Simulation summary

clean C54-TiSi2(001), C atom (bonded to 3 H and N; one of 8 alike) of intact adsorbed Ta(NMe2)5, coverage 0.64 per nm² by r²SCAN ΔSCF on r²SCAN+rVV10 geometries (remark: not checked against measurements; the thin slab distorts; the surface is metastable, as it has a lower form; at best metastable, as a reacted form is lower) -> initial-state part of the C 1s shift (relative to C bonded to 3 H and N in gaseous Ta(NMe2)5, after adding the adsorbate-free surface's work function) 0.84 eV
adsorbate-free β-Si3N4(10-10), C atom (in a molecule with no bond to the surface; bonded to 3 H and Ga; C-Ga 1.88 Å) of intact adsorbed GaMe3, coverage 0.76 per nm² by r²SCAN ΔSCF on r²SCAN+rVV10 geometries (remark: not checked against measurements; partly dissociated, with a bond stretched by over 18%; at best metastable, as a reacted form is lower) -> initial-state C 1s CLS vs. C bonded to 3 H and Ga in gas-phase GaMe3 2.42 eV
bare W(110), C atom (bonded to 3 H and C; 4.2 Å above the adsorbate-free surface's top heavy atom) of intact adsorbed ZnEt2, coverage 0.88 per nm² by r²SCAN ΔSCF on r²SCAN+rVV10 geometries (remark: not checked against measurements; at best metastable, as a reacted form is lower) -> initial-state part of the C 1s shift (relative to C bonded to 3 H and C in gaseous ZnEt2, after adding the adsorbate-free surface's work function) 0.64 eV
aminated m-HfO2(001) surface with bridging NH2 and bridging OH coverages of 3.8 and 3.8 nm⁻², respectively, C atom (in C5H7O2; bonded to O and 2 C; one of 2 alike) of reacted acetylacetone (enol) (split into C5H7O2 (on Hf) and H (on N)), coverage 0.95 per nm² by r²SCAN ΔSCF on r²SCAN+rVV10 geometries (remark: not checked against measurements; the surface is metastable, as it has a lower form; other products may be lower) -> initial-state part of the C 1s shift (relative to C bonded to O and 2 C in gaseous Hacac, C-O 1.25 Å, C-C 1.43 to 1.50 Å) 0.62 eV
adsorbate-free Cu(111), C atom (bonded to 3 H and N; one of 6 alike) of intact adsorbed SiMe(NMe2)3, coverage 1.14 per nm² by r²SCAN ΔSCF on r²SCAN+rVV10 geometries (remark: not checked against measurements) -> initial-state part of the C 1s shift (relative to C bonded to 3 H and N in gaseous SiMe(NMe2)3, after adding the adsorbate-free surface's work function) 1.86 eV